Lu-doped rocksalt Al0.75Sc0.25N with 2.08% of the cation sites substituted, fully relaxed, single Al35Sc12LuN48 SQS by PBEsol (remark: not checked against measurements) => lattice parameter a 4.189 Å
bare (100) face of TiN vs. amorphous SiO2 with 4.1 OH per nm², initial uptake of RuO4 after the inhibitor trimethoxy(propyl)silane (100 Pa; a layer with a one-molecule gap in each cell wherever it stays), gas-phase precursor at a pressure of 10 Pa by transition-state theory on optB88-vdW//r²SCAN+rVV10 (no better than guessing on published processes) (remark: r2SCAN+rVV10 missed its lab check on sticking probabilities; first steps on ideal surfaces, not a film's selectivity; one patch of a glass that a learned potential made; the limits are for a further step that takes 1 s or no time; the slab has a lower form; this approach missed its lab check on selectivity; uptake on TiN(100) may be too high) => lower limit of the base-10 logarithm of the rate of uptake on TiN(100) relative to that on SiO2 at 150 °C 10.1, log10(r_TiN(100)/r_SiO2) upper bound (150 °C) 22.2
pristine TiN(100), N atom (in C9H24HfN3; bonded to 2 C and Hf) of the adsorbed product of the step Hf(NEtMe)4 → Hf(NEtMe)3* + NEtMe*, θ = 0.86 nm⁻² by RPBE ΔSCF on r²SCAN+rVV10 geometries (remark: not checked against measurements; the product may have lower forms; the hole is probably overscreened in this small cell) => core-level N 1s binding-energy shift (relative to N bonded to 2 C and Hf in gaseous Hf(NEtMe)4, after adding the adsorbate-free surface's work function) -1.04 eV
InGaZnO4 in the amorphous phase, Ga atom (bonded to 4 O; 2.24 Å from the defect) at an O vacancy holding one H (charge +1; as H on metal; the missing O was bonded to 3 In and 1 Ga; nearest metals In at 2.1 Å, In at 2.2 Å, Ga at 2.3 Å, In at 2.3 Å and Ga at 3.3 Å) by r2SCAN (remark: such values missed their lab check; a learned potential made the glass) => NQCC C_Q for Ga-71 -23.4 MHz, asymmetry η_Q of the quadrupole coupling tensor 0.86
F-43m GaAs host with zinc incorporated at 3.12% of the gallium lattice positions (6.9×10²⁰ cm⁻³), periodically repeated neutral dopants, lattice constants fixed at the undoped r2SCAN values by r2SCAN => mean linear eigenstrain of the cell -0.036 %, relative change in lattice parameter per unit dopant concentration -0.52 Å^3
IrF2 + Cl⁻ channel of DEA to gaseous IrF2Cl by ωB97M-V//ωB97X-D3(BJ) (remark: not checked against measurements) => 0 K thermochemical threshold energy -1.19 eV
interstitial N at the Σ9 (114)[1-10] symmetric tilt grain boundary in bcc Mo, one N atom per 0.21 nm² of boundary, pulled along its normal at 0 K with the lateral lattice held, 36-site bicrystal 4.5 Å across at its narrowest with boundaries 14 Å apart by r2SCAN => mean lateral stress (at the highest normal stress, tension positive) 17.5 GPa, shear stress on the boundary plane (at the highest normal stress) 0.0 GPa
gas-phase electron-impact dissociative ionization e + MoSF2 → MoF2⁺ + S + 2e by CCSD(T)//ωB97X-D3(BJ) (remark: not checked against measurements; some of this molecule's thresholds have a large triples correction) => 0 K thermochemical threshold energy 13.54 eV
gaseous SbMe2(NMe2) by PBE0-D3(BJ) => minimum Sb-C distance from the central atom to a ligand 2.149 Å, longest Sb–C coordination distance at the Sb center 2.162 Å, Sb-N bond distance, center to ligand 2.040 Å, partial charge on the central Sb from IAO population analysis 0.88 e, QTAIM charge on the central Sb 1.27 e
Zr-doped BaTiO3 perovskite (5 Zr replacing Ti per 8 f.u.), one quasi-random cell, stress-free, space group Amm2 by r²SCAN+rVV10 (remark: not checked against measurements; functionals give different space groups) => oxygen character of the valence-band-edge states 0.99, fractional contribution of titanium to the conduction band edge 0.78, fractional contribution of oxygen to the conduction band edge 0.10, fractional contribution of zirconium to the conduction band edge 0.10
CF2 adsorbed on Si0.5Ge0.5(100)-(2×1), with one Cl on each dimer atom, coverage 0.82 per nm², intact by ωB97M-V//r²SCAN+rVV10 (remark: not checked against measurements; one random arrangement of the alloy; at best metastable, as a reacted form is lower in r2SCAN+rVV10) => binding energy to the surface (negative if bound) -0.16 eV
CH2OH adsorbed on Al-terminated γ-TiAl(110) by optB88-vdW//rev-vdW-DF2 (remark: the same calculation in rev-vdW-DF2 missed its lab check) => formation energy relative to CH4(g), H2O(g) and H2(g) 0.99 eV
NiAsSe (P213), r2SCAN structure by r²SCAN + SOC + Boltzmann transport with a constant mean free path (remark: the same calculation in r2SCAN missed its lab check; the mean Hall coefficient's sign depends on the scattering that is assumed) => weak-field ordinary Hall coefficient at 295 K 0.942 ×10⁻¹⁰ m³/C
wurtzite Ga0.75Sc0.25N containing 16.7 at.% aluminum relative to total cations, no applied stress, one quasirandom Ga28Sc12Al8N48 supercell, lowest-energy route found for polarity inversion of 48 f.u., path unconstrained by r²SCAN+rVV10 => volume per cation at the transition state 24.08 Å^3, c/a ratio at the saddle point 1.585, calculated bandgap (at the transition state) 2.79 eV
SrTiO3 (Pm-3m), cubic perovskite structure, in tension along [100], other stresses relaxed by r2SCAN (remark: in r2SCAN the structure is unstable, or nearly so, even before it's strained) => transverse strain ε_⊥ orthogonal to [010] and the load under an applied tensile strain of 15% -2.6 %, transverse strain ε_⊥ orthogonal to [010] and the load under an applied tensile strain of 17.5% -2.9 %, transverse strain ε_⊥ orthogonal to [010] and the load under an applied tensile strain of 20% -3.2 %, transverse strain ε_⊥ orthogonal to [010] and the load under an applied tensile strain of 22.5% -3.4 %, transverse strain ε_⊥ orthogonal to [010] and the load under an applied tensile strain of 25% -3.6 %, transverse strain ε_⊥ orthogonal to [010] and the load under an applied tensile strain of 27.5% -3.8 %
wurtzite GaN with B on 4.17% of the cation sites, (0001) film at +1% biaxial strain, one quasi-random Ga46B2N48 cell, uniform polarization reversal through the layered hexagonal structure by r2SCAN (remark: the same calculation in r2SCAN+rVV10 missed its lab check; real films switch at far lower fields) => theoretical intrinsic coercivity from the steepest slope of the polarization-reversal path, forward 39.9 MV/cm, intrinsic coercive field for backward switching, from the steepest slope of the energy path 39.8 MV/cm
splitting of surface-bound NO into nitrogen and oxygen adatoms on the Si-terminated (021) face of TiSi2 in the C49 structure (a axis shortest, b axis longest) by r²SCAN+rVV10//rev-vdW-DF2 (remark: the same calculation in rev-vdW-DF2 missed its lab check; the surface itself rearranges) => E_TS − E_IS, with the adsorbed reactant as initial state 0.11 eV
Ar–W pair (neutral atoms, isolated), energetically most favorable electronic state identified by scalar-relativistic r²SCAN => energy of the next electron configuration found above the lowest at 0.9 Å separation 0.99 eV, energy of the next electron configuration found above the lowest at 1 Å separation 0.60 eV, energy of the next electron configuration found above the lowest at 1.1 Å separation 0.61 eV, energy of the next electron configuration found above the lowest at 1.2 Å separation 0.02 eV, energy of the next electron configuration found above the lowest at 1.3 Å separation 0.14 eV, energy of the next electron configuration found above the lowest at 1.4 Å separation 0.61 eV
a-SiO2 functionalized with OH at 4.1 groups/nm², C atom (in C6H20AlN3; bonded to 3 H and N; C-N 1.49 Å; one of 4 alike) of reacted Al(NMe2)3 (turned into C6H20AlN3 (with H2 from the slab, on O)), θ = 0.69 nm⁻² by r²SCAN ΔSCF on r²SCAN+rVV10 geometries (remark: not checked against measurements; one small patch, and a learned potential made the glass; the surface is metastable, as it has a lower form; other products may be lower) => C 1s ΔBE vs. C bonded to 3 H and N in the gas-phase TDMAA monomer 0.82 eV, initial-state part of the C 1s shift (relative to C bonded to 3 H and N in gaseous Al(NMe2)3) 1.56 eV, final-state (screening) part of the C 1s shift (relative to C bonded to 3 H and N in gaseous Al(NMe2)3) -0.74 eV
the first transition state in the aqueous cleavage of the Si-N bond of SiF3-NHSiH3 (a cluster model of silicon nitride) by water (helped by H2PO4⁻), 3 further explicit waters, etchant at 1 mol/L, associative path; at this point: Si-O forms and 3 H transfers by ωB97M-V/SMD//B3LYP-D4 => Si-N WBO (bond to leaving group) 0.82, q_IAO(central Si) 1.96 e, leaving N atom charge (IAO) -1.20 e, Wiberg index for the partially formed Si-O bond 0.40
MgF2 surface with (110) orientation, reaction Mg* + 2 F* + 2 HBr(g) → Mg vacancy + MgBr2(g) + 2 HF(g) at a top Mg atom (originally bonded to 5 F), surface area of 1.58 nm² per cell by RPBE//r²SCAN+rVV10 (remark: r2SCAN+rVV10 missed its lab check on which materials etch) => overall energy of reaction per atom etched 3.85 eV
gaseous WOBr2, at 10 Pa with 100 Pa N2 as the bath gas by unimolecular rate theory on PBE0-D3(BJ) (remark: the same calculation in ωB97M-V missed its lab check on main-group rates; a ground state's spin is unsure) => log10 of an upper bound on the total one-step unimolecular decomposition rate in s⁻¹ at 100 °C -40.0, log10 of an upper bound on the total one-step unimolecular decomposition rate in s⁻¹ at 200 °C -28.9, log10 of an upper bound on the total one-step unimolecular decomposition rate in s⁻¹ at 300 °C -21.7, log10 of an upper bound on the total one-step unimolecular decomposition rate in s⁻¹ at 400 °C -16.8
the transition state of the gas-phase reaction MoO2Br2 + SiH3OSiOSiH3 → MoO2(SiBr(OSiH3)2)Br, singlet path, step 2 of 2; second reactant: a molecular model of a twofold Si, which is a silylene; surface modeled: silica by ωB97X-D3(BJ) => magnitude of the imaginary wavenumber 28 cm^-1, total Hirshfeld charge of the reactant 1 fragment -0.12 e
LuAgPb (P-62m, #189), r²SCAN geometry by HSE06 => a-axis ρ₀λ figure of merit in the constant-mean-free-path approximation 135 ×10⁻¹⁶ Ω m², ρ₀λ product along c (constant mean free path approximation) 59.3 ×10⁻¹⁶ Ω m², ρλ product (constant mean free path, from the direction-averaged conductivity) 94.7 ×10⁻¹⁶ Ω m²
(Ca, Hf)-codoped w-GaN with Ca on 16.7% and Hf on 16.7% of cation sites, fully relaxed, single Ga32Ca8Hf8N48 SQS by HSE06 (remark: the same calculation in r2SCAN+rVV10 missed its lab check) => basal-plane high-frequency permittivity ε_∞,11, 3 ∥ c 5.37, ε∞ (E ∥ c) 5.48
D022 Al3Hf(112) with a flat, clean surface, primitive surface unit cell by r2SCAN => relative change of the spacing between the first and second atomic layers on relaxation -1.0 %
amorphous phase of In-Ga-Zn-O with 1:1:4 cation stoichiometry, mean spectrum of 8 random O atoms, quenched structure 2, no defects, broadening of 1 eV, energy axis shifted so the ZnO peak matches experiment by r²SCAN with half a core hole (remark: such values missed their lab check; a learned potential made the glass) => O K-edge absorption onset at a cross section of 0.25 Mb 532.00 eV, centroid energy of the O K-edge absorption spectrum between 528 and 548 eV 538.78 eV, O K-edge absorption peak energy (single peak) 536.7 eV
reaction Ni(tmeda)Cl2* + SiCl3* → Ni(tmeda)Cl* + SiCl4* on Si-terminated NiSi2(111), tmeda: tetramethylethylenediamine by RPBE//rev-vdW-DF2 (remark: this method puts whole depositions too far uphill) => energy change of the surface reaction, each species adsorbed on its own -0.61 eV
C (Fd-3m, #227), uniaxial deformation normal to the (111) planes, Poisson effect suppressed by r2SCAN => true tensile stress at 1.2% strain 14.2 GPa, true tensile stress at 3% strain 33.4 GPa, true tensile stress at 6% strain 59.2 GPa, true tensile stress at 9% strain 77.2 GPa, true tensile stress at 12% strain 86.4 GPa, true tensile stress at 12.8% strain 86.5 GPa
clean Au(111) single-crystal surface, ordered monolayer of the thiol C11H24S (R-SH → RS* + ½ H2, R = undecyl), molecules packed at 5.49 per nm², 2 to a cell by rev-vdW-DF2 (remark: this kind of calculation missed its lab check; without the metal adatoms that real thiolates bind; without the herringbone reconstruction) => monolayer thickness (top atom of the uncoated surface to top atom of the molecules, excluding H) 14.5 Å
hydroxylated (-111) surface of monoclinic ZrO2, with 4.5 bridging OH groups per nm², reaction Ru(tmm)(CO)3 → Ru(tmm)(CO)2* + CO (Ru(tmm)(CO)3 = tricarbonyl(trimethylenemethane)ruthenium) at a full inhibitor layer of aniline (bound by aniline + OH* → C6H6N* + H2O; 2.3 per nm²), A = 1.33 nm² per cell by r²SCAN+rVV10 (remark: not checked against measurements) => E_TS relative to the separated reactants 1.29 eV, activation energy from the adsorbed state 2.16 eV, TS energy on the inhibited surface relative to that on the uninhibited surface, each at its best site 0.59 eV, reaction energy before product desorption, relative to the separated reactants 0.87 eV
SiOCN (amorphous, 11 at% H, model formula Si40O40N18C10H14), reaction Si-O + NH3 → Si-NH2 + H-O of one molecule with one Si-O bond, at one 1.63 Å bond picked as typical, with the attacked Si bonded to 1 O, 2 N and 1 C, and the leaving O to 2 Si at an angle of 114° to the bond, at the transition state by r²SCAN+rVV10 (remark: the glass is a bond-switching model) => magnitude of the imaginary frequency with all other glass atoms fixed 444 cm^-1, separation between the Si under attack and the departing O 2.32 Å, Si–N_mol distance at the attacked Si 1.85 Å, distance between the N of the molecule and the transferred H 1.23 Å, distance between the leaving O and the transferred H 1.18 Å